{"compound": "clean amorphous HfO2", "system": "reaction Hf(MeCp)2Me(OMe) → Hf(MeCp)2(OMe)* + Me* (Hf(MeCp)2Me(OMe) = methoxo(methyl)bis(methylcyclopentadienyl)hafnium), 1.19 nm² periodic slab model", "method": "HSE06-D3(BJ)//r²SCAN+rVV10", "remark": "not checked against measurements; one patch of a glass that a learned potential made", "energy change of reaction from isolated reactants to adsorbed products [eV]": -3.20}